DFT results

## monoclinic CrAgSrSe3 [P21/m]
DFT (r2SCAN) results
magnetization: 0.26 T

## monoclinic Fe3Se4S2 [Pm]
DFT (r2SCAN) results
effective mass of electrons: 2.20 m_e

## hexagonal SnCuY [P63mc]
DFT (r2SCAN) results
mean atomic volume: 22 Å^3/atom

## LaZn4Ga2 [Cmmm]
DFT (r2SCAN) results
elastic stiffness C44: 59.6 GPa
elastic stiffness C55: 44.6 GPa
elastic stiffness C66: 48.9 GPa

## triclinic Au3PtPd2 [P-1]
DFT (r2SCAN) results
4d-projected local density of states at the Fermi level per eV per palladium atom: 0.70
5d-projected local density of states at the Fermi level per eV per platinum atom: 1.14
5d-projected local density of states at the Fermi level per eV per gold atom: 0.14

## orthorhombic YTeSe [Immm]
r²SCAN+rVV10 results
V_zz(Y): -1.36 ×10²¹ V/m²
asymmetry parameter η of the Y EFG tensor: 0.26
V_zz(Te): 65.7 ×10²¹ V/m²
asymmetry parameter η of the Te EFG tensor: 0.24
V_zz(Se): -4.03 ×10²¹ V/m²
asymmetry parameter η of the Se EFG tensor: 0.70

## Pr3MoO7 [P212121]
r²SCAN+U results
Néel temperature excluding 4f moments: 16 K
MFA critical temperature neglecting the 4f magnetic moments: 64 K
Weiss temperature neglecting the 4f magnetic moments: -58 K
magnon bandwidth: 34 meV
maximum magnon velocity v_max: 19 km/s
velocity of the slowest spin waves: 3.6 km/s

## orthorhombic Al2Zn3Ca3 [Pnma]
DFT (r2SCAN) results
mean atomic volume: 23 Å^3/atom